Calculated properties

PBE0-D3(BJ)//ωB97X-D3(BJ) predicts that the gas-phase dissociative electron attachment e⁻ + As(NH2)(OtBu)2 → As(OtBu)2⁻ + NH2 (remark: not checked against measurements) has a thermodynamic threshold (T = 0 K) of 2.05 eV.
r2SCAN ΔSCF predicts that a Si–Ca defect pair (SiGa–CaGa) in β-Ga2O3 (C2/m) (charge 0, on the Ga site with 6 O at 1.94 to 2.07 Å and the Ga site with 4 O at 1.84 to 1.87 Å, atom: Ca with 6 O at 2.20 to 2.30 Å, part of the defect) (remark: such values missed their lab check, which had only other elements) has a Ca 2p XPS chemical shift vs. Ca on the Ga site (q = -1) of 0.57 eV, an initial-state Ca 2p binding-energy shift with respect to the Ca_Ga defect with charge -1 of 0.55 eV and a final-state screening term in ΔEB(Ca 2p) relative to Ca_Ga(q = -1) of 0.02 eV.
DFT-r2SCAN predicts that Al on Ga's site next to interstitial N in wurtzite GaN (P63mc) (charge 0, C1 symmetry, atom: the defect's Al, with 5 N as neighbours) has a single-atom spring constant k_max along the stiffest direction with all other atoms clamped of 25.9 eV/Å², an on-site IFC (intermediate axis, other atoms fixed) of 22.5 eV/Å² and an on-site IFC (softest axis, other atoms fixed) of 15.3 eV/Å².
HSE06-D3(BJ)//r2SCAN+rVV10 gives the ligand transfer F* + TiCl4 → Cl* + TiFCl3, which hands Cl to a top Al atom (originally bonded to 5 F; already with 1 Cl in place of as many F) on α-AlF3(01-12) at its fivefold site (1.92 nm² cell) (remark: not checked against measurements; other bonds change too; the ligand ends on another atom) an overall reaction energy, separated reactants to separated products of 0.10 eV.
HISS gives substitutional Cl at the O site in amorphous InGaZnO4 (where the host O had bonds of 1.83 Å to Ga and 1.93 and 1.96 Å to Zn, Fermi level at the bottom of the conduction band, with respect to 1/2 Cl2 and 1/2 O2) (remark: a learned potential made the glass; not checked against measurements; one site in one model; includes a lasting rearrangement of the glass) a defect formation energy E^f[X^q] for q = +1 of 0.62 eV.
DFT-r2SCAN predicts that a free-standing 1.24 nm thick (111) film of TiSi2 (Fddd) (with a the shortest axis and c the longest, 20 atomic layers, both faces Si-terminated and cut 0.28 Å above the next Si layer, with 4.4 N atoms/nm² adsorbed in an ordered layer on the top face) has an electronic density of states D(EF) per atom of the conducting material of 0.408 states/(eV atom).
rev-vdW-DF2 gives the reaction HfCp2Cl2* + SiI3* → HfCp2Cl* + SiClI3* on Si-terminated HfSi(210) (axes b < c < a) (remark: this method puts whole depositions too far uphill; an adsorbate has partly split; a pose with a barely broken bond is lower) a reaction energy at infinite separation of the adsorbed species of 0.67 eV.
transition-state theory on r2SCAN+rVV10 predicts that the reaction NH3 → NH2* + H* (dissociative adsorption) on bare monoclinic HfO2(-111) (1.31 nm² supercell) (remark: this method missed its lab check on barriers) has a log10(k/s⁻¹) from the adsorbed state at 100 °C of 4.9, a log10(k/s⁻¹) from the adsorbed state at 200 °C of 6.4, a log10(k/s⁻¹) from the adsorbed state at 300 °C of 7.4 and a log10(k/s⁻¹) from the adsorbed state at 400 °C of 8.1.
DFT-HSE06 gives a S–S defect pair (SO–SO) in zinc oxide ZnO (most favourable atomic arrangement for each defect charge) (remark: the pair may not be bound; not checked against measurements) a Fermi level above EV at which the stable charge state changes between +2 and 0, for a hydrostatic volume change of -1.5% of 0.552 eV, a Fermi level above EV at which the stable charge state changes between +2 and 0, for a hydrostatic volume change of +1.5% of 0.615 eV, a CTL (+2/0) referenced to the valence band edge, -2% in-plane biaxial strain on (001) of 0.602 eV, a CTL (+2/0) referenced to the valence band edge, +2% in-plane biaxial strain on (001) of 0.599 eV, a CTL (+2/0) from the valence band edge at -1% strain, [100] uniaxial loading, most favourable orientation of 0.605 eV and a CTL (+2/0) from the valence band edge at +1% strain, [100] uniaxial loading, most favourable orientation of 0.586 eV.
B2GP-PLYP-D3(BJ)//ωB97X-D3(BJ) predicts that the gas-phase dissociative electron attachment e⁻ + AsCl2(OiPr) → AsCl2 + OiPr⁻ (remark: not checked against measurements) has a thermodynamic threshold (T = 0 K) of 1.55 eV.
DFT-r2SCAN predicts that P on Al's site in wurtzite AlN (P63mc) (net spin 1 μB at charge +1 and 0 μB at charge 0, in a metastable form at charge 0) (remark: one charge is never the lowest (negative U); one vibration describes it poorly; such values missed their lab check) has a Huang–Rhys factor in charge state +1, starting from the geometry of charge state 0 of 39, an effective phonon energy ħΩ in charge state +1, along the +1/0 configuration coordinate of 49 meV, a Huang–Rhys factor in charge state 0, starting from the geometry of charge state +1 of 46, an effective phonon energy ħΩ in charge state 0, along the +1/0 configuration coordinate of 43 meV and a FWHM at 0 K of the luminescence from hole capture by a centre of charge 0 of 0.54 eV.
DFT-r2SCAN predicts that InP (space group F-43m) doped with Pb to 1.2×10²¹ cm⁻³ (6.25% substitution of In) (regular array of uncharged dopant atoms, r2SCAN+rVV10-optimized cell of the undoped host, spin-orbit effects omitted) (remark: not checked against measurements; its carriers are neither clearly free nor bound; the conduction band edge is ill-defined) has a change in energy on doping of the lowest component of the split majority-spin conduction band edge of -0.503 eV, a spectral weight of the lowest sublevel of the split conduction band edge (majority spin) of 62 %, a shift ΔE of the second-lowest CBM-derived majority-spin level upon doping of 0.440 eV and a spectral weight of the second-lowest level into which the conduction band edge splits, majority spin of 36 %.
r2SCAN on r2SCAN+rVV10 geometries predicts that the reaction Si-O + CH3OH → Si-OCH3 + H-O of one molecule with one Si-O bond in amorphous SiO2 with one OH group to six Si (modelled as Si36O75H6) (at one 1.63 Å bond picked for a low transition state, with the attacked Si bonded to 4 O, and the leaving O to 2 Si at an angle of 138° to the bond) (remark: barely checked against measurements; the glass is a bond-switching model; probably about 0.2 eV too low, to judge by coupled cluster on molecules) has a relative TS energy ΔETS (w.r.t. the gas-phase reactant and guest-free glass) of 0.45 eV and an activation energy relative to the molecule's lowest-energy state next to the bond of 0.74 eV.
harmonic transition-state theory on rev-vdW-DF2 gives the reaction CH3CH(CH3)OH* → CH3CH(CH3)O* + H* on Ir(111) precovered with 2.9 PF3 per nm² (1.03 nm² cell) (remark: this method missed its lab check on clean surfaces' barriers; may be too fast, as any rise to the separated fragments isn't counted) a log10 of the forward rate coefficient in s⁻¹ at 200 °C of 6.5, a log10 of the forward rate coefficient in s⁻¹ at 300 °C of 7.5 and a log10 of the forward rate coefficient in s⁻¹ at 400 °C of 8.2.
DFT-r2SCAN predicts that amorphous In_5La_1O_x (remark: a learned potential made the glass; not checked against measurements) has a fraction of In atoms with coordination number 4 of 2 %, a fraction of In atoms with coordination number 5 of 42 %, a fraction of In atoms with coordination number 6 of 55 % and a fraction of In atoms with coordination number 7 of 1 %.
detailed balance with unit sticking on optB88-vdW//rev-vdW-DF2 gives AlH3 adsorbed on the (100) facet of NiAl with Al as the terminating layer (remark: the same calculation in rev-vdW-DF2 missed its lab check on binding energies) a log10 of the rate constant for desorption in s⁻¹ at 200 °C of -12.2, a log10 of the rate constant for desorption in s⁻¹ at 300 °C of -7.1 and a log10 of the rate constant for desorption in s⁻¹ at 400 °C of -3.6.
transition-state theory on HSE06-D3(BJ)//r2SCAN+rVV10 predicts that the ligand transfer F* + SiBr4 → Br* + SiFBr3, which hands Br to a top Al atom (originally bonded to 4 F and 2 O) on amorphous AlOF (1.39 nm² cell) (remark: r2SCAN+rVV10 missed its lab check on barriers; a lower path may exist; one site of one small amorphous model; the barrier may be largely the molecule's release from another site; the starting site has a lower form) has a log10 of the gas-surface reaction rate per open site in s⁻¹ at 1 Torr and 150 °C, gas phase as the initial state of -8.5, a log10 of the gas-surface reaction rate per open site in s⁻¹ at 1 Torr and 250 °C, gas phase as the initial state of -6.9, a log10 of the gas-surface reaction rate per open site in s⁻¹ at 1 Torr and 350 °C, gas phase as the initial state of -5.8, a log10(k/s⁻¹) from the adsorbed state at 150 °C of -4.9, a log10(k/s⁻¹) from the adsorbed state at 250 °C of -1.7 and a log10(k/s⁻¹) from the adsorbed state at 350 °C of 0.5.
LAK on r2SCAN geometries gives an In atom (bonded to 4 O; to 5 O without the defect; 3.33 Å from the defect) at interstitial H (charge -1; as a hydroxyl; nearest metals In at 2.6 Å, In at 3.0 Å, In at 3.0 Å, In at 3.3 Å and In at 3.3 Å) in amorphous In-Zn oxide (In:Zn = 5:1) (remark: such values missed their lab check, which had only other elements; a learned potential made the glass; the structure isn't a minimum in HSE06; it may ionize in a larger cell; metals trap two of the electrons, and in HSE06 such forms are almost never as stable as charge +1; includes a lasting rearrangement of the glass) a ¹¹⁵In quadrupolar coupling constant C_Q of -264 MHz.
r2SCAN+rVV10 gives a surface Mo atom (bonded to H and 10 Mo, and to C of the adsorbate; level with the adsorbate-free surface's top heavy atom; one of 2 alike) beside reacted NiCp2 (split into C10H9Ni (on Mo) and H (on Mo)) on pristine molybdenum (110) substrate (adsorption density 0.89 nm⁻²) (remark: other products may be lower) a Mo–H bond length of 2.13 Å, a shortest Mo–Mo bond length of 2.63 Å, an upper end of the Mo–Mo bond-length range of 3.14 Å and a surface–adsorbate Mo–C bond length of 2.38 Å.
DFT-HSE06 gives F on O's site next to Mg on Si's site in α-quartz SiO2 (P3221) (net spin 1 μB at charge +2 and 0 μB at charge +1) (remark: it has rearranged away from the named sites) a total mass-weighted distortion ΔQ (+2/+1) of 2.53 amu^½ Å and a largest atomic displacement between the +2 and +1 charge states of 0.30 Å.
DFT-HSE06 predicts that a K substitutional on As (KAs) in α-As2Te3 (C2/m) (4i Wyckoff site, 3 Te neighbours, mean distance 2.67 Å) has a r_min(K–Te), charge state q = 0 of 3.30 Å, a displacement of K from the lattice site in charge state 0 of 0.65 Å, a r_min(K–As), charge state q = -2 of 3.20 Å and a displacement of K from the lattice site in charge state -2 of 0.91 Å.
r2SCAN on r2SCAN+rVV10 geometries gives a C atom (in C4H13N2Si; bonded to 3 H and N; one of 4 alike) of the adsorbed product of the step O-H* + SiH(NMe2)3 → O-SiH(NMe2)2* + HNMe2 on hydroxylated (111) surface of bixbyite-type In2O3 with a bridging OH coverage of 3.4 nm⁻² (adsorption density 0.56 nm⁻²) (remark: the product may have lower forms) a ground-state Bader charge of C of 0.27 e, a net Bader charge of the core-ionized carbon atom, core-hole charge included of -0.80 e, an increase in the adsorbate's Bader electron population with the core hole (an overestimate of the charge transfer) of 0.16 and a highest minus lowest initial-state C 1s core-level shift (CLS) among like atoms of 0.55 eV.
LAK on r2SCAN geometries predicts that an O atom (neighbours Zn at 1.89 Å (which has 3 O), Zn at 2.06 Å (4 O), Zn at 2.06 Å (4 O), In at 2.25 Å (5 O); 1.57 Å from the defect) at an O vacancy (charge +2; the missing O was bonded to 1 In and 3 Zn; nearest metals Zn at 2.1 Å, Zn at 2.1 Å, In at 2.5 Å, Zn at 2.8 Å and In at 3.3 Å) in amorphous indium-zinc oxide (1:3 In:Zn) (remark: such values missed their lab check; a learned potential made the glass) has an oxygen-17 quadrupolar coupling C_Q of -1.19 MHz and an asymmetry parameter η of the electric field gradient tensor of 0.44.
r2SCAN+rVV10 gives wurtzite GaN with Li on 8.33% of the cation sites and Zr on 16.7% of the cation sites (stress-free, one quasi-random Ga36Zr8Li4N48 cell) (remark: not checked against measurements) a unit-cell edge length a of 3.266 Å and a unit-cell parameter c of 5.178 Å.